{"compound": "a-InGaZnO (In:Ga:Zn = 2:1:3)", "system": "O atom (bonded to 1 In and 3 Zn; 3.58 Å from the defect) at interstitial H (charge +1; as a hydroxyl; nearest metals Zn at 2.4 Å, Zn at 2.5 Å, Zn at 2.6 Å, Ga at 2.9 Å and Zn at 3.2 Å)", "method": "r2SCAN", "remark": "not checked against measurements; a learned potential made the glass; includes a lasting rearrangement of the glass; without the cell's charged background, about 0.2 eV higher per unit of positive charge; with the core hole its sign may differ", "ΔEB(O 1s, initial state) with respect to the pristine-film O average [eV]": 0.34, "initial-state chemical shift of the O 1s XPS binding energy from the same atom's defect-free value [eV]": -0.17}
{"compound": "Cu", "space_group": "Fm-3m", "system": "Co-H pair (Co on Cu's site and interstitial H), 108-site supercell, 3.15 Å apart, sharing 3 host neighbours, H beside 6 Cu", "method": "PBEsol on rescaled r2SCAN geometries", "remark": "not checked against measurements", "E_bind (> 0 attractive, < 0 repulsive) [eV]": -0.041}
{"compound": "oxygen vacancy with incorporated chlorine near the interface between amorphous Al₂O₃ and the amorphous SiO₂ beneath it", "system": "1.2 angstroms inside the Al₂O₃ (amorphous) from interface 1", "method": "HSE06", "remark": "one site in one model; this method missed its lab check", "A_iso(27Al) of the atom with the highest spin population, q = 0 [MHz]": 650.4}
{"compound": "Si(100)-(2×1):H with one H bonded to each Si of every dimer", "system": "band of the Si-H stretch of SiH bonded to three Si (5 modes per cell) at the reacting site before the step Si-H* + Hf(MeCp)2Me(OMe) → Si-Hf(MeCp)2(OMe)* + CH4, 1.2 nm² supercell", "method": "r2SCAN+rVV10", "intensity-weighted centroid of the harmonic frequencies [cm-1]": 2158, "Morse-corrected vibrational frequency [cm-1]": 2077, "harmonic wavenumber after deuteration (H → D) [cm-1]": 1552}
{"compound": "the reaction 9 Cu(P(CH3)3)Cp(g) + 7 Al(CH3)3(g) → Cu9Al4(s) + 3 Al(CH3)2Cp(g) + 6 CpH(g) + 9 P(CH3)3(g) + 15/2 C2H4(g) + 9/2 H2(g)", "method": "r2SCAN+rVV10//rev-vdW-DF2", "remark": "this method missed its lab check, putting depositions too far uphill", "reaction energy (electronic) [eV]": 1.92, "free energy change of the reaction at 200 °C, 1 bar of each gas [eV]": -6.36, "free energy change of the reaction at 300 °C, 1 bar of each gas [eV]": -7.84, "free energy change of the reaction at 400 °C, 1 bar of each gas [eV]": -9.28}
{"compound": "bare Ir(111) surface", "system": "C atom (bonded to H and 2 C, and to Ir of the surface) of intact adsorbed (1,5-cyclooctadiene)(ethylcyclopentadienyl)iridium, surface coverage 0.63 nm⁻²", "method": "PBEsol ΔSCF on r2SCAN+rVV10 geometries", "remark": "not checked against measurements; partly dissociated, with a bond stretched by over 18%", "core-level C 1s binding-energy shift (relative to C bonded to H, 2 C and Ir in gaseous Ir(EtCp)(cod), 1.44, 1.51 and 2.10 Å from its heavy neighbours, after adding the adsorbate-free surface's work function) [eV]": -0.05}
{"compound": "SiH₃N(CH₃)₂* dissociation into SiH₂N(CH₃)₂* and H* on Si-terminated NiSi₂(111) with 8.7 preadsorbed Cl atoms per nm²", "system": "1.15 nm² surface supercell", "method": "rev-vdW-DF2", "remark": "the surface itself rearranges; the layer rearranges into a higher form than its reference, and a lower one may exist", "dTS(Si-H), breaking bond [Å]": 2.15, "magnitude of the TS imaginary frequency with the slab atoms held fixed [cm-1]": 853, "net Bader charge of the adsorbate at the transition state [e]": 0.03, "ZPE correction to the forward barrier [eV]": -0.04}
{"compound": "single Mn adatom at an A step (with a square microfacet) of Pd(111)", "method": "PBEsol", "remark": "the same calculation in r2SCAN+rVV10 missed its lab check on metal adatoms", "adatom adsorption energy at the lower step edge, referenced to the isolated atom (negative if bound) [eV]": -4.908}
{"compound": "beta-Ga₂O₃", "system": "Li_Ga-F_O, charge +1, spin 1, on the Ga site with 4 O at a mean 1.84 Å and the O site with 3 Ga at a mean 1.91 Å, about Cs symmetry, nucleus: Ga with 6 O at 1.93 to 2.07 Å, 2.01 Å from the atom with the most spin, mean of 2 alike", "method": "DD-PBE0 on HSE06 geometries", "remark": "the sign means little, as η is near 1", "⁶⁹Ga quadrupole coupling constant [MHz]": 10.6}
{"compound": "hydroxylated α-Al₂O₃(0001) slab bearing 15.3 bridging OH per square nanometer of surface", "system": "gain peak (mostly the wag of CH2 bonded to two C) in the infrared difference spectrum (after less before, reacting groups only, field normal to the surface, 20 cm-1 line width) of the step O-H* + Ru(EtCp)2 → O-Ru(EtCp)* + EtCpH, 1.4 nm² supercell", "method": "r2SCAN+rVV10", "remark": "not checked against measurements; the product may have lower forms", "IR intensity gain per cell, expressed as a single line of equal peak height [km/mol]": 3.5}
{"compound": "MgO", "system": "Ti_Mg-Ga_Mg, charge -1, spin 1, about C2v symmetry, nucleus: Ti with 6 O at 2.16 to 2.28 Å, part of the defect and with the most spin", "method": "r2SCAN on HSE06 geometries", "remark": "not checked against measurements", "⁴⁷Ti quadrupolar coupling constant [MHz]": -39.3}
{"compound": "the reaction cyclo[C(CH3)(O)CHCCHCH]* + O* → cyclo[C(CH3)(O)CHCCCH]* + OH* on Rh(100)", "method": "harmonic transition-state theory on rev-vdW-DF2", "remark": "this method missed its lab check on barriers", "200 °C forward rate constant per site at unit coverages, log10(k/s⁻¹)": 1.4, "300 °C forward rate constant per site at unit coverages, log10(k/s⁻¹)": 3.4, "400 °C forward rate constant per site at unit coverages, log10(k/s⁻¹)": 4.8, "300 °C reverse rate constant per site at unit coverages, log10(k/s⁻¹)": 4.4}